Simulation summary

With rev-vdW-DF2, we obtain for In in place of one Cu atom 1.2 Å below the Cu(110) surface (remark: this method missed its lab check on pure metals) a substitution energy of In for Cu (In referenced to gas-phase InH<sub>3</sub> minus 3/2 H<sub>2</sub>, Cu to solid Cu) of -2.19 eV and an energy of segregation from the corresponding site 3.7 Å deep to this site (negative if favorable) of -0.48 eV.
Calculations on a single Zn dopant replacing a host atom 0.7 Å under the Ru(10-10) surface with rev-vdW-DF2 (remark: this method missed its lab check on pure metals) yield an E<sub>f</sub>(Zn_Ru) with respect to solid Zn and Ru of -0.48 eV and an energy of segregation from the corresponding site 4.6 Å deep to this site (negative if favorable) of -0.99 eV.
Calculations on the NiSi(111) slab with one F atom substituted at the Si site 4.9 Å below its Ni/Si-terminated surface (axes chosen so that b < a < c) with rev-vdW-DF2 (remark: this method missed its lab check on pure metals) yield an E<sub>sub</sub> (F from HF(g) − ½H<sub>2</sub>(g), Si to Si(s)) of 2.71 eV.
Calculations on Ge in place of one Si atom in the top plane of the Mo/Si-terminated tetragonal MoSi2(110) surface with BEEF-vdW on rescaled rev-vdW-DF2 geometries (remark: the same calculation in rev-vdW-DF2 missed its lab check on pure metals) yield an E<sub>f</sub>(Ge_Si) with respect to solid Ge and Si of 0.29 eV and an energy of segregation from the corresponding site 4.5 Å deep to this site (negative if favorable) of -0.44 eV.
Calculations on As substituting for one Rh atom 4.5 Å beneath the stepped Rh(211) surface with rev-vdW-DF2 (remark: this method missed its lab check on pure metals) yield a substitution energy of As for Rh (As referenced to gas-phase AsH<sub>3</sub> minus 3/2 H<sub>2</sub>, Rh to solid Rh) of -0.75 eV.
With rev-vdW-DF2, we obtain for O in place of one Ti atom 1.0 Å below the Si-terminated C49-TiSi2(021) surface (axes a < c < b, O relaxes off the site) (remark: this method missed its lab check on pure metals; the real surface would probably be partly covered by its own adatoms) an O_Ti defect formation energy with chemical potentials from gas-phase H<sub>2</sub>O minus H<sub>2</sub> for O and the elemental solid for Ti of 1.74 eV and an energy of segregation from the corresponding site 4.5 Å deep to this site (negative if favorable) of -1.56 eV.